Computed values

Task: estimate the DFT (r2SCAN) result for rock-salt niobium carbide.
Answer: density 7.74 g/cm³, energy above competing phases 8 meV/atom, cohesive energy 7.65 eV/atom and states at Fermi level 0.35 per eV per atom
As measured, it has a density of 7.82 g/cm³ (cubic, 298 K) and a cohesive energy of 8.145 eV per atom (NaCl-type).

Q: What does Boltzmann equation in PET-MAD, on a structure that the potential relaxed and DFT didn't give for ZnGa₂SiSb₄ (space group I4̄) (temperature: 300)?
A: The mean lattice thermal conductivity at 300 K by the Boltzmann equation in a learned potential is 28.77 W/(m K), the lattice thermal conductivity in its best direction at 300 K by the Boltzmann equation in a learned potential is 29.83 W/(m K), the lattice thermal conductivity in its worst direction at 300 K by the Boltzmann equation in a learned potential is 26.66 W/(m K), the ratio of the best direction's lattice thermal conductivity to the worst's at 300 K by the Boltzmann equation in a learned potential is 1.12, the mean lattice thermal conductivity with one isotope of each element at 300 K by the Boltzmann equation in a learned potential is 29.35 W/(m K) and the mean width of the phonons, as a share of their frequency, at 300 K by the Boltzmann equation in a learned potential is 0.56 %.

Q: What does DFT (PBEsol) give for YbTc₂ (space group P6₃/mmc)?
A: The density is 11.77 g/cm³ and the states at Fermi level is 1.06 per eV per atom.

Task: estimate the DFT (r2SCAN) result for CaWON₂ (space group Pna2₁).
Answer: density 7.31 g/cm³, energy above competing phases -18 meV/atom and cohesive energy 6.08 eV/atom